Computed values

[PBEsol on r2SCAN+rVV10 geometries] polar Pca2_1 Hf0.5Zr0.5O2(001) slab between the (110) faces of two tungsten electrodes shorted together, 8 cation planes thick, ordered alloy, bcc W strained to fit the film, abrupt single-domain model, polarization counted from cubic fluorite, with Mg in place of all the outermost cations and 1 O removed for each outermost cation at its top interface (remark: not checked against measurements): shift in the average of the top and bottom electron barriers on switching the polarization from down to up = -0.30 eV, E_up − E_down per unit area = -0.28 J m⁻²
[PBEsol on r2SCAN+rVV10 geometries] short-circuited Pt(001)/BaTiO3(001)/Pt(001) capacitor with a tetragonal P4mm film, 17 cation planes (BaO termination), fcc Pt in-plane strained to match the film, abrupt single-domain, top-side terminal cations entirely replaced by Pb (remark: not checked against measurements): shift in the average of the top and bottom electron barriers on switching the polarization from down to up = -0.34 eV, E_up − E_down per unit area = 0.34 J m⁻²
[LDA on r2SCAN+rVV10 geometries] short-circuited RuO2(100)/Hf0.5Zr0.5O2(001)/RuO2(100) capacitor with a polar Pca2_1 film and O-terminated electrodes, 8 cation planes thick, ordered alloy, rutile RuO2 strained to fit the film, abrupt single-domain model, polarization counted from cubic fluorite, with 1/2 O added for each outermost cation at its top interface (remark: not checked against measurements; sensitive to spin): shift in the average of the top and bottom electron barriers on switching the polarization from down to up = 0.62 eV
[r2SCAN+rVV10] Pt(111)/w-Al0.67Sc0.33N(0001)/Pt(111) capacitor in short circuit, 8 cation planes thick, ordered alloy with zigzag chains of the rarer cation, fcc Pt strained to fit the film, single domain, with In in place of all the outermost cations at its top interface (remark: not checked against measurements; a band edge is near the Fermi level in r2SCAN+rVV10, so carriers may spill into the film; an interface reacted): shift in the average of the top and bottom electron barriers on switching the polarization from down to up = 0.40 eV